{"compound": "DySBr", "space_group": "Pmmn, orthorhombic", "system": "holes", "method": "r2SCAN with spin–orbit coupling", "maximum PF/τ at 600 K with a Seebeck coefficient of at least 100 μV/K in magnitude [×10¹⁰ W/(m K² s)]": 16}
{"compound": "RhScLa2O6", "space_group": "P2_1/c, monoclinic", "system": "n-type carriers", "method": "HSE06 with spin–orbit coupling", "max. power factor/τ (T = 300 K) [×10¹⁰ W/(m K² s)]": 24, "max. power factor/τ (T = 600 K) [×10¹⁰ W/(m K² s)]": 51, "max. power factor/τ (T = 900 K) [×10¹⁰ W/(m K² s)]": 69}
{"compound": "V2Ca4O9", "space_group": "P-3c1, trigonal", "system": "holes", "method": "r2SCAN with spin–orbit coupling", "remark": "The holes are so heavy that they may hop rather than move in bands, which the calculation assumes", "max. power factor/τ (T = 300 K) [×10¹⁰ W/(m K² s)]": 4.7, "max. power factor/τ (T = 600 K) [×10¹⁰ W/(m K² s)]": 3.7, "max. power factor/τ (T = 900 K) [×10¹⁰ W/(m K² s)]": 3.6}
{"compound": "fibrous red phosphorus", "system": "n-type carriers", "method": "r2SCAN with spin–orbit coupling", "max. power factor/τ (T = 300 K) [×10¹⁰ W/(m K² s)]": 13, "max. power factor/τ (T = 600 K) [×10¹⁰ W/(m K² s)]": 18, "max. power factor/τ (T = 900 K) [×10¹⁰ W/(m K² s)]": 20}
{"compound": "ZnCd2Te2Se", "space_group": "Cmc2_1, orthorhombic", "system": "holes", "method": "HSE06 with spin–orbit coupling", "max. power factor/τ (T = 300 K) [×10¹⁰ W/(m K² s)]": 4.7, "max. power factor/τ (T = 600 K) [×10¹⁰ W/(m K² s)]": 14, "max. power factor/τ (T = 900 K) [×10¹⁰ W/(m K² s)]": 24}
{"compound": "BaCa2As2", "space_group": "P-3m1", "system": "electrons", "method": "HSE06 with spin–orbit coupling", "max. power factor/τ (T = 300 K) [×10¹⁰ W/(m K² s)]": 11, "max. power factor/τ (T = 600 K) [×10¹⁰ W/(m K² s)]": 28, "max. power factor/τ (T = 900 K) [×10¹⁰ W/(m K² s)]": 48}
{"compound": "PbGaO4B", "space_group": "Pnma, orthorhombic", "system": "holes", "method": "HSE06 with spin–orbit coupling", "max. power factor/τ (T = 300 K) [×10¹⁰ W/(m K² s)]": 8.4, "max. power factor/τ (T = 600 K) [×10¹⁰ W/(m K² s)]": 19, "max. power factor/τ (T = 900 K) [×10¹⁰ W/(m K² s)]": 28}
{"compound": "Ga2GeSe", "space_group": "I-42d", "system": "electrons", "method": "r2SCAN with spin–orbit coupling", "max. power factor/τ (T = 300 K) [×10¹⁰ W/(m K² s)]": 9.0, "max. power factor/τ (T = 600 K) [×10¹⁰ W/(m K² s)]": 29, "max. power factor/τ (T = 900 K) [×10¹⁰ W/(m K² s)]": 57}
{"compound": "MgLa2O4", "space_group": "I4/mmm, tetragonal", "system": "n-type carriers", "method": "HSE06 with spin–orbit coupling", "max. power factor/τ (T = 300 K) [×10¹⁰ W/(m K² s)]": 3.0, "max. power factor/τ (T = 600 K) [×10¹⁰ W/(m K² s)]": 8.4, "max. power factor/τ (T = 900 K) [×10¹⁰ W/(m K² s)]": 15}
{"compound": "AlBiO3", "space_group": "Pmc2_1, orthorhombic", "system": "n-type carriers", "method": "r2SCAN with spin–orbit coupling", "max. power factor/τ (T = 300 K) [×10¹⁰ W/(m K² s)]": 4.9, "max. power factor/τ (T = 600 K) [×10¹⁰ W/(m K² s)]": 14, "max. power factor/τ (T = 900 K) [×10¹⁰ W/(m K² s)]": 24}
{"compound": "SnZrSrBaO6", "space_group": "F-43m, cubic", "system": "n-type carriers", "method": "r2SCAN with spin–orbit coupling", "max. power factor/τ (T = 300 K) [×10¹⁰ W/(m K² s)]": 17, "max. power factor/τ (T = 600 K) [×10¹⁰ W/(m K² s)]": 52, "max. power factor/τ (T = 900 K) [×10¹⁰ W/(m K² s)]": 83}
{"compound": "CuMg2InSe4", "space_group": "Cm", "system": "electrons", "method": "r2SCAN with spin–orbit coupling", "remark": "The undoped crystal's own electrons and holes change the coefficient by 10 μV/K or more up to 10¹⁸ per cm³ at 600 K and up to 10¹⁹ at 900 K, and the second set's often at heavier doping and lower temperature too. Those values hang on the gap, and on giving electrons and holes the same relaxation time. r2SCAN usually makes a gap too narrow. HSE06 gives these bands a gap of 1.02 eV", "max. power factor/τ (T = 300 K) [×10¹⁰ W/(m K² s)]": 1.3, "max. power factor/τ (T = 600 K) [×10¹⁰ W/(m K² s)]": 3.9, "max. power factor/τ (T = 900 K) [×10¹⁰ W/(m K² s)]": 7.7}
{"compound": "MoP2", "space_group": "Cmc21", "system": "holes", "method": "HSE06 with spin–orbit coupling", "max. power factor/τ (T = 300 K) [×10¹⁰ W/(m K² s)]": 0.15, "max. power factor/τ (T = 600 K) [×10¹⁰ W/(m K² s)]": 0.71, "max. power factor/τ (T = 900 K) [×10¹⁰ W/(m K² s)]": 1.5}
{"compound": "Zn3Al2S6", "space_group": "R3", "system": "holes", "method": "r2SCAN with spin–orbit coupling", "max. power factor/τ (T = 300 K) [×10¹⁰ W/(m K² s)]": 11, "max. power factor/τ (T = 600 K) [×10¹⁰ W/(m K² s)]": 23, "max. power factor/τ (T = 900 K) [×10¹⁰ W/(m K² s)]": 32}
{"compound": "antimony pentafluoride (SbF5)", "space_group": "C2/c, monoclinic", "system": "n-type carriers", "method": "r2SCAN with spin–orbit coupling", "max. power factor/τ (T = 300 K) [×10¹⁰ W/(m K² s)]": 3.8, "max. power factor/τ (T = 600 K) [×10¹⁰ W/(m K² s)]": 10, "max. power factor/τ (T = 900 K) [×10¹⁰ W/(m K² s)]": 18}
{"compound": "Cu2ZnSiSe2S2", "space_group": "C2", "system": "holes", "method": "r2SCAN with spin–orbit coupling", "max. power factor/τ (T = 300 K) [×10¹⁰ W/(m K² s)]": 18, "max. power factor/τ (T = 600 K) [×10¹⁰ W/(m K² s)]": 47, "max. power factor/τ (T = 900 K) [×10¹⁰ W/(m K² s)]": 66}
{"compound": "Ba2C4O4N4", "space_group": "P-1, triclinic", "system": "holes", "method": "r2SCAN with spin–orbit coupling", "remark": "The holes are so heavy that they may hop rather than move in bands, which the calculation assumes", "max. power factor/τ (T = 300 K) [×10¹⁰ W/(m K² s)]": 3.2, "max. power factor/τ (T = 600 K) [×10¹⁰ W/(m K² s)]": 3.8, "max. power factor/τ (T = 900 K) [×10¹⁰ W/(m K² s)]": 4.4}
{"compound": "Cu2SiSe3", "space_group": "Cmc2_1, orthorhombic", "system": "n-type carriers", "method": "r2SCAN with spin–orbit coupling", "remark": "The undoped crystal's own electrons and holes change the coefficient by 10 μV/K or more up to 10¹⁸ per cm³ at 900 K, and the second set's often at heavier doping and lower temperature too. Those values hang on the gap, and on giving electrons and holes the same relaxation time. r2SCAN usually makes a gap too narrow. HSE06 gives these bands a gap of 1.68 eV", "max. power factor/τ (T = 300 K) [×10¹⁰ W/(m K² s)]": 11, "max. power factor/τ (T = 600 K) [×10¹⁰ W/(m K² s)]": 28, "max. power factor/τ (T = 900 K) [×10¹⁰ W/(m K² s)]": 40}
{"compound": "AgPdRhO4", "space_group": "Imma", "system": "holes", "method": "r2SCAN with spin–orbit coupling", "remark": "The undoped crystal's own electrons and holes change the coefficient by 10 μV/K or more up to 10¹⁸ per cm³ at 300 K, up to 10²⁰ at 600 K and up to 10²¹ at 900 K, and the second set's often at heavier doping and lower temperature too. Those values, of which some even have their sign reversed, hang on the gap, and on giving electrons and holes the same relaxation time. r2SCAN usually makes a gap too narrow. HSE06 gives these bands a gap of 1.21 eV", "max. power factor/τ (T = 300 K) [×10¹⁰ W/(m K² s)]": 14, "max. power factor/τ (T = 600 K) [×10¹⁰ W/(m K² s)]": 28, "max. power factor/τ (T = 900 K) [×10¹⁰ W/(m K² s)]": 29}
{"compound": "CdBeGe2As4", "space_group": "I-4, tetragonal", "system": "n-type carriers", "method": "HSE06 with spin–orbit coupling", "maximum PF/τ at 300 K with a Seebeck coefficient of at least 100 μV/K in magnitude [×10¹⁰ W/(m K² s)]": 4.3, "maximum PF/τ at 600 K with a Seebeck coefficient of at least 100 μV/K in magnitude [×10¹⁰ W/(m K² s)]": 14, "maximum PF/τ at 900 K with a Seebeck coefficient of at least 100 μV/K in magnitude [×10¹⁰ W/(m K² s)]": 53}
{"compound": "K3YV2O8", "space_group": "P-3m1", "system": "electrons", "method": "HSE06 with spin–orbit coupling", "max. power factor/τ (T = 300 K) [×10¹⁰ W/(m K² s)]": 9.8, "max. power factor/τ (T = 600 K) [×10¹⁰ W/(m K² s)]": 23, "max. power factor/τ (T = 900 K) [×10¹⁰ W/(m K² s)]": 30}
{"compound": "Cu2InAlSeS3", "space_group": "P1", "system": "electrons", "method": "HSE06 with spin–orbit coupling", "max. power factor/τ (T = 300 K) [×10¹⁰ W/(m K² s)]": 1.8, "max. power factor/τ (T = 600 K) [×10¹⁰ W/(m K² s)]": 4.8, "max. power factor/τ (T = 900 K) [×10¹⁰ W/(m K² s)]": 8.5}
{"compound": "HgCuAgGeS4", "space_group": "I-4, tetragonal", "system": "n-type carriers", "method": "r2SCAN with spin–orbit coupling", "remark": "The undoped crystal's own electrons and holes change the coefficient by 10 μV/K or more up to 10¹⁸ per cm³ at 600 K and up to 10¹⁹ at 900 K, and the second set's often at heavier doping and lower temperature too. Those values hang on the gap, and on giving electrons and holes the same relaxation time. r2SCAN usually makes a gap too narrow. HSE06 gives these bands a gap of 1.03 eV", "max. power factor/τ (T = 300 K) [×10¹⁰ W/(m K² s)]": 1.0, "max. power factor/τ (T = 600 K) [×10¹⁰ W/(m K² s)]": 4.8, "max. power factor/τ (T = 900 K) [×10¹⁰ W/(m K² s)]": 13}
{"compound": "TeSeO", "space_group": "P2_1/m, monoclinic", "system": "n-type carriers", "method": "r2SCAN with spin–orbit coupling", "maximum PF/τ at 300 K with a Seebeck coefficient of at least 100 μV/K in magnitude [×10¹⁰ W/(m K² s)]": 11, "maximum PF/τ at 600 K with a Seebeck coefficient of at least 100 μV/K in magnitude [×10¹⁰ W/(m K² s)]": 38}